PBEsol (partly with r2SCAN force constants) + T-matrix and Boltzmann transport gives an antimony-on-silicon substitution (Sb<sub>Si</sub>) in zinc-blende GeSi (ordered model, charge +1, no free-carrier scattering, 1e20 defects/cm³) (remark: the same calculation in r2SCAN missed its lab check on dopants that give free carriers; the real, disordered material conducts heat much less well) a lattice thermal conductivity at 300 K with a boundary scattering length of 20 nm of 7.89 W/(m K), a lattice thermal conductivity at 300 K with a boundary scattering length of 100 nm of 16.5 W/(m K) and a lattice thermal conductivity at 300 K with a boundary scattering length of 1000 nm of 28.5 W/(m K). r2SCAN+rVV10 predicts that a freestanding anatase (I41/amd) TiO<sub>2</sub> (101) slab with 4 cation layers (2×1 cell, with 4 HF taken up on each face per 39 Å² cell) (remark: not checked against measurements; some molecules are loosely bound and turn easily; sensitive to the arrangement of H) has an average QTAIM atomic charge of O coordinated to 2 cations at the surface with the lower vacuum level of -1.12 e, a ⟨M–O⟩ bond length of 3-coordinated O at the lower-vacuum-level termination of 1.95 Å, an average QTAIM atomic charge of O coordinated to 3 cations at the surface with the lower vacuum level of -1.18 e and a mean Bader charge of OH3 bound to no cations (at the face with the lower vacuum level) of 0.81 e. HSE06 hybrid DFT gives O-vacancy defect near the interface of an amorphous Al<sub>2</sub>O<sub>3</sub> film on amorphous SiO<sub>2</sub> (1.7 Å into the amorphous SiO2 from interface 1, at a site bonded to 2 Si, Fermi level at the VBM of amorphous Al2O3, against O2 molecules) (remark: one site in one model; not converged with the cell's size; not checked against measurements) an E<sub>form</sub>(q = +2) of -0.51 eV. LAK on r2SCAN geometries predicts that an O atom (bonded to 1 In, 1 Ga and 1 Zn; 3.71 Å from the defect) at an O vacancy holding one H (charge -1; as H on metal; the missing O was bonded to 2 In, 1 Ga and 1 Zn; nearest metals In at 2.0 Å, Zn at 2.0 Å, Ga at 2.5 Å, In at 2.6 Å and Zn at 3.1 Å) in amorphous In-Ga-Zn oxide (In:Ga:Zn = 1:3:6) (remark: such values missed their lab check; a learned potential made the glass; the structure isn't a minimum in HSE06; metals trap two of the electrons, and in HSE06 such forms are almost never as stable as charge +1; includes a lasting rearrangement of the glass) has an electric quadrupole coupling constant C_Q of the O-17 nucleus of 5.71 MHz. HSE06-D3//r2SCAN+rVV10 predicts that AlMe3 adsorbed on InP(100)-(2×2), ending in P dimers with one H each (coverage 0.72 per nm², intact) (remark: not checked against measurements; counts from the monomer, though the vapour can be largely dimers; at best metastable, as a reacted form is lower in r2SCAN+rVV10) has an adsorption energy, negative when adsorption is favourable of -1.28 eV. TASK predicts that a Si dangling bond (backed by three Si, a centre of the Pb family) near the interface of SiO<sub>2</sub> on Si<sub>0.75</sub>Ge<sub>0.25</sub>(110) coherently strained to Si (1.0 Å into the Si0.75Ge0.25 from interface 1) (remark: one site in one model; the same calculation in HSE06 failed its lab check on Si and SiC) has an effective correlation energy U (negative for negative-U behavior), charge state 0 of 0.84 eV. rev-vdW-DF2 gives a 3-atom Al cluster on monolayer 1T-PtSe2 (lowest form found, unreacted with the surface) (remark: the same calculation in r2SCAN+rVV10 missed its lab check; rests on an intact structure that is metastable against reacting with the surface; the flat form isn't level) a binding energy per atom relative to isolated adatoms (positive = bound) of 0.18 eV, a detachment energy of one atom to an isolated adatom of 0.47 eV, a per-atom energy with the bulk metal as zero of 1.13 eV and a binding energy per atom relative to free atoms (positive = bound) of 2.22 eV. rev-vdW-DF2 gives the reaction SiCl2CH3* → CH3* + SiCl2* on Si-terminated hexagonal MoSi2(10-11) a transition-state C–Si bond length for the bond being broken of 2.16 Å, an abs(ν<sub>imag</sub>) at the TS, rigid slab of 224 1/cm, a net Bader charge of the adsorbate at the transition state of -0.45 e and a zero-point energy correction to the forward activation energy of -0.05 eV.